the 180° domain wall on (010) in polar orthorhombic (Pca21) HfO2, with the tetragonal pattern reversed and the polar layers in register, which is locally Pbca, strained across the polar axis by 0% along a and -1.5% along b
functional: r²SCAN+rVV10
average bond distance around Hf in the transition state of domain-wall migration: 2.175 Å